Calculated properties

ωB97M-V//ωB97X-D3(BJ) run on W(NH₂)₃⁻(g) → W(NH₂)₂(g) + NH₂⁻(g) (remark: not checked against measurements; a ground state's spin is unsure) finished: dissociation energy at 0 K = 3.83 eV